ordered In0.25Ga0.5Al0.25As (Pm), neutral In-on-Ga antisite defect (In_Ga) (site 1 of 2), vs. pure elements, 32 atoms/cell; DFT (PBEsol); E_f: 0.29 eV
Sc3RhAl3Si2 (P-62m), (10-10) face, thickness t = 17.1 Å; r2SCAN+rVV10; surface energy γ: 1.73 J/m^2
CdS (cadmium monosulfide) (R3m), (11-20) face, thickness t = 4.1 Å; DFT (PBEsol); CBM depth below vacuum: 3.82 eV; vs measured: CdS (P63mc): electron affinity 4.6 eV
ZrCrAlC (P-6m2), (11-20) surface, 6.1 Å film; BLYP; magnetization M: 0.27 μ_B/atom
Hf3TaPt4Si4 (Pm); r2SCAN+SOC; formation enthalpy: -1.04 eV atom⁻¹
Pt2Cu3 (Pm), neutral Pt-on-Cu antisite defect (Pt_Cu) (site 1 of 6), Cu-rich environment, 30 atoms per supercell; hybrid DFT (HSE06) (remark: doubtful: it includes the strain energy of another functional's geometry); E_f: 0.36 eV
Sc2Rh5GaB2 (P4/mbm), neutral B-on-Ga antisite, 40-atom cell; GAM; electronic density of states near the Fermi level (within about 0.4 eV): 0.333 states/eV per atom
DyAgSn (P6_3mc); SCAN+rVV10; magnetization M: 1.63 μ_B/atom
tetragonal CsAuBr3 perovskite (I4/mmm); DFT (r2SCAN); computed band gap: 0.65 eV; vs measured: band gap 1.6 eV
At2Br, substitutional I impurity at the Br site (I_Br) in a sheet, 1 out of 12; optB88-vdW; computed largest gap near EF: 0.815 eV; computed HOMO-LUMO energy gap ΔEHL: 0.815 eV
LiSrP (P6_3/mmc), neutral Sr vacancy defect (Vac_Sr), vs. pure elements, 24 atoms/cell; MACE-MPA-0 (machine-learned potential); E_f: 3.27 eV
ordered In0.5Al0.5P0.5Sb0.5 (R3m), neutral P vacancy defect (Vac_P) (next to 3 Al and 1 In), vs. pure elements, 32 atoms/cell; DFT (LDA) (remark: doubtful: it includes the strain energy of another functional's geometry); E_f: 2.03 eV